DFT results

Q: What does r2SCANh give for BiTl₂FeO₆ (bismuth thallium iron oxide) (R3, rhombohedral) (remark: not the ground state)?
A: The volume is 13.6 Å³/atom.

Q: What does DFT (PBEsol) give for Y₃Co₂Zn intermetallic (P4/mmm, tetragonal)?
A: The elastic constant C33 is 128.2 GPa, the elastic constant C44 is 35.89 GPa, the largest spin moment on one atom is 0.579 μB, the Poisson's ratio (Hill average) is 0.292, the longitudinal speed of sound in a polycrystal is 4.577 km/s and the transverse speed of sound in a polycrystal is 2.479 km/s.

Task: estimate the DFT (PBEsol) result for Ag6AsPS6 (R3) (at 1.5 GPa).
Answer: volume 19.5 Å³/atom

Q: What does DFT (PBEsol) give for AlSe (aluminum selenide) (Pnnm, orthorhombic)?
A: The onset of strong absorption (10 per μm) is 2.376 eV, the reflectance at 589 nm is 28.72 %, the refractive index at 589 nm is 3.303, the extinction coefficient at 589 nm is 0.144, the refractive index at 193 nm is 1.643 and the extinction coefficient at 193 nm is 2.060.

Q: What does HISS+SOC give for ordered TaGa₀.₇₅Al₀.₂₅ (Pmm2, orthorhombic) (+1.5% [001] uniaxial strain, lateral dimensions fixed)?
A: The calculated band gap is 0.00 eV.

Experiment gives MgO (periclase, Fm-3m) at ambient pressure a refractive index of 1.74 (visible light).
Task: estimate the HSE06+BSE result for CsCl-type MgO (at 4 GPa).
Answer: refractive index at 589 nm with excitons 1.948

Task: estimate the PET-OMAD-S (machine-learned potential) result for VTiCSi (P3̄m1, trigonal).
Answer: volume 11.8 Å³/atom

Task: estimate the DFT (PBEsol) result for Co₃Al₂ intermetallic (P4/mmm, tetragonal).
Answer: net magnetic moment 0.40 μB/atom

Q: What does DFT (PBEsol) give for Ti₂LuMg₃N₃O₃ (C2/m, monoclinic)?
A: The formation energy is -2.13 eV/atom.

Task: estimate the DFT (PBEsol) result for LuYTl₆ intermetallic (P4/mmm, tetragonal).
Answer: volume 25.3 Å³/atom

Q: What does DFT-LDA give for CH₃N₃O₂Se (P1̄, triclinic)?
A: The calculated smallest direct gap is 3.483 eV.

Task: estimate the DFT (PBEsol) result for VW₂ intermetallic (I4/mmm, tetragonal) (cell parameters taken from VMn₂).
Answer: density of states within about 0.2 eV of the Fermi level 0.400 states/eV per atom and mean Fermi velocity 9.454 10⁵ m/s

Task: estimate the DFT (r2SCAN) result for Ir6LiAl5 (Cmmm).
Answer: density of states within about 0.4 eV of the Fermi level 0.184 states/eV per atom

Task: estimate the evGW@r2SCAN result for Mg₂HgZnTe₄ (magnesium mercury zinc telluride) (Cm, monoclinic).
Answer: calculated band gap 2.26 eV

As measured, CrTe (P63/mmc) has a band gap of 0 eV (B8_1 (NiAs type), metallic, no gap).
Q: What does hybrid DFT (HSE06) give for NiAs-type CrTe?
A: The calculated band gap is 0.00 eV.

Task: estimate the DFT-LDA result for TiW₂O₈ (titanium tungsten oxide) (P3̄m1, trigonal) (remark: doubtful: it includes the strain energy of another functional's geometry).
Answer: formation energy -2.64 eV/atom

Q: What does PET-OMat-S (machine-learned potential) give for La₄Ga₃FeO₁₂ (lanthanum gallium iron oxide) (P1̄, triclinic)?
A: The shear modulus (Hill average) is 74.51 GPa, the Young's modulus (Hill average) is 192.6 GPa, the Poisson's ratio (Hill average) is 0.293, the longitudinal speed of sound in a polycrystal is 6.110 km/s, the transverse speed of sound in a polycrystal is 3.308 km/s and the elastic Debye temperature is 475.5 K.

Q: What does PET-OMAD-S (machine-learned potential) give for Nb₂Mg intermetallic (I4/mmm, tetragonal)?
A: The formation energy is 0.30 eV/atom.

Q: What does hybrid DFT (HSE06) give for Nb₅MnRh₄ intermetallic (P4/mmm, tetragonal)?
A: The density of states within about 0.2 eV of the Fermi level is 0.543 states/eV per atom.

Q: What does DFT (PBEsol) give for Cd2PbO4 (Pbam)?
A: The formation energy is -1.06 eV/atom.

Task: estimate the PET-OMat-S (machine-learned potential) result for In3Al3N4As2 (P3m1) (remark: without LO-TO splitting).
Answer: highest zone-center phonon frequency 750 cm-1

Task: estimate the DFT (r2SCAN) result for Ba₃Li₃CdAu₄ intermetallic (Cm, monoclinic).
Answer: volume 26.5 Å³/atom

Task: estimate the r2SCAN+D4 result for Al₂In₄N₃As₃ (P3m1, trigonal) (at 1.5 GPa).
Answer: density of states within about 0.4 eV of the Fermi level 0.100 states/eV per atom

Q: What does hybrid DFT (HSE06) give for Mg₃Ga₂O₆ (magnesium gallium oxide) (R3m, rhombohedral)?
A: The volume is 11.0 Å³/atom.

Q: What does DFT (r2SCAN) give for Sr3Ga3Ge2NbO14 (P321)?
A: The formation energy is -2.59 eV/atom.

Task: estimate the OFR2 result for Sr4As2ClBr (Imma) (remark: doubtful: it includes the strain energy of another functional's geometry).
Answer: energy relative to the P2/m order with 46% unlike pairs 37.87 meV/atom

Task: estimate the DFT (r2SCAN) result for Cd₄Sn₂Se₃Te₃ (Cm, monoclinic).
Answer: mean electron effective mass 0.39 m_e

Q: What does DFT (PBEsol) give for Zr₃NbAl₂C₂ (zirconium niobium aluminum carbide) (P3m1, trigonal)?
A: The density of states within about 0.2 eV of the Fermi level is 0.377 states/eV per atom.

Task: estimate the DFT (PBEsol) result for SnLaO₂Br (I4mm, tetragonal) (remark: without LO-TO splitting).
Answer: highest zone-center phonon frequency 417 cm-1

Q: What does hybrid DFT (HSE06) give for ZrMo₂C₂ (zirconium molybdenum carbide) (Immm, orthorhombic)?
A: The formation energy is -0.43 eV/atom.

Task: estimate the MACE-MPA-0 (machine-learned potential) result for V₂Co₃NiSi₆ (vanadium cobalt nickel silicide) (R3m, rhombohedral).
Answer: volume 13.4 Å³/atom

Task: estimate the DFT (PBEsol) result for TlInO2 (Ima2).
Answer: formation energy -1.16 eV/atom